model 3 of the SiO₂/Si(001) interface, Si dangling bond (backed by three Si, a centre of the Pb family) with added NH2 near the interface, at a depth of 0.9 Å in the Si from interface 1 by hybrid DFT (HSE06) (remark: one site in one model; shallow levels aren't counted; a lower structure may be missing) → charge state of lowest formation energy over the whole Si band gap 0.00 e